Task: estimate the rev-vdW-DF2//r2SCAN+rVV10 result for the reaction Ni* + TMEDA(g) → Ni(TMEDA)* (TMEDA = tetramethylethylenediamine) at a top Ni atom (originally bonded to 5 F) on NiF2(110) slab (in-plane supercell area: 1.20 nm2) (remark: not checked against measurements).
Answer: reaction energy of ligand uptake -2.82 eV

Q: What does RPBE//r2SCAN+rVV10 give for the reaction Ga(NH2)* + Cl* + NH3(g) → Ga(NH2)2* + HCl(g) at a top Ga atom (originally bonded to 3 N and 2 Cl) on GaN(0001) with 75 % Cl coverage relative to top-layer Ga (in-plane supercell area: 1.05 nm2) (remark: not checked against measurements; a state may be metastable; the polar slab has an unscreened field)?
A: The reaction energy of ligand uptake is 0.62 eV.

Task: estimate the r2SCAN+rVV10 result for the reaction PbI* + F* + HI(g) → PbI2* + HF(g) at a top Pb atom (originally bonded to 7 F) on β-PbF2(111) (1.35 nm² cell) (remark: not checked against measurements; may include a rearrangement of the surface).
Answer: reaction energy of ligand uptake -0.54 eV

Q: What does ωB97M-V//r2SCAN+rVV10 give for the reaction Zr(CF3COO)2* + F* + CF3COOH(g) → Zr(CF3COO)3* + HF(g) at a top Zr atom (originally bonded to 6 F; already out on the surface, 6.4 Å from its lattice site) on ZrO2(-111) (monoclinic, fluorinated surface, 18.0 F/nm²) (restructured surface, 1.33 nm² supercell) (remark: not checked against measurements; includes a rearrangement of the surface; the surface has many rebuilt forms, and lower ones may exist; the surface is metastable, as it has a lower form)?
A: The reaction energy of ligand uptake is -0.30 eV.

Q: What does rev-vdW-DF2//r2SCAN+rVV10 give for the reaction Ca(C2H5)* + F* + Zn(C2H5)2(g) → Ca(C2H5)2* + ZnF(C2H5)(g) at a top Ca atom (originally bonded to 7 F) on CaF2(111) slab (in-plane supercell area: 1.52 nm2) (remark: not checked against measurements)?
A: The reaction energy of ligand uptake is 2.03 eV.

Task: estimate the ωB97M-V//r2SCAN+rVV10 result for the reaction In(CH3COO)2* + F* + CH3COOH(g) → In(CH3COO)3* + HF(g) at a top In atom (originally bonded to 3 O and 3 F) on fluorinated bixbyite In2O3(111) with 3.4 F/nm² (in-plane supercell area: 1.78 nm2) (remark: not checked against measurements; a state may be metastable).
Answer: reaction energy of ligand uptake -0.21 eV

Task: estimate the r2SCAN+rVV10 result for the reaction Cu* + Br* + HCl(g) → CuCl* + HBr(g) at a top Cu atom (originally bonded to 3 Br) on CuBr(110) slab (in-plane supercell area: 1.78 nm2) (remark: not checked against measurements; the whole slab distorted, so it may not be the real surface).
Answer: reaction energy of ligand uptake 0.22 eV

Q: What does RPBE//r2SCAN+rVV10 give for the reaction Cr* + F* + H(Me2amd)(g) → Cr(Me2amd)* + HF(g) (Me2amd = N,N'-dimethylacetamidinate) at a top Cr atom (originally bonded to 5 F) on fivefold site on the (01-12) surface of CrF3 (in-plane supercell area: 1.27 nm2) (remark: not checked against measurements)?
A: The reaction energy of ligand uptake is -0.27 eV.

Task: estimate the r2SCAN+rVV10 result for the reaction Al(PMe3)* + PMe3(g) → Al(PMe3)2* at a top Al atom (originally bonded to 6 F) on α-AlF3(01-12) at the hexacoordinated surface site (in-plane supercell area: 1.92 nm2) (remark: not checked against measurements; a state may be metastable).
Answer: reaction energy of ligand uptake 0.68 eV

Task: estimate the HSE06-D3(BJ)//r2SCAN+rVV10 result for the reaction ZrI* + F* + HI(g) → ZrI2* + HF(g) at the added Zr atom (originally bonded to 6 F) on β-ZrF4(100) with one added ZrF4 unit (in-plane supercell area: 1.54 nm2) (remark: not checked against measurements).
Answer: reaction energy of ligand uptake 0.21 eV

Q: What does HSE06-D3(BJ)//r2SCAN+rVV10 give for the reaction Sn* + F* + NH3(g) → Sn(NH2)* + HF(g) at a top Sn atom (originally bonded to 6 F) on SnF4(001) slab (in-plane supercell area: 1.65 nm2) (remark: not checked against measurements)?
A: The reaction energy of ligand uptake is -0.04 eV.

Q: What does rev-vdW-DF2//r2SCAN+rVV10 give for the reaction Ga(NMe2)* + F* + HNMe2(g) → Ga(NMe2)2* + HF(g) at a top Ga atom (originally bonded to 6 F) on GaF3(01-12) at its sixfold site (2.01 nm² cell) (remark: not checked against measurements; a state may be metastable)?
A: The reaction energy of ligand uptake is 0.32 eV.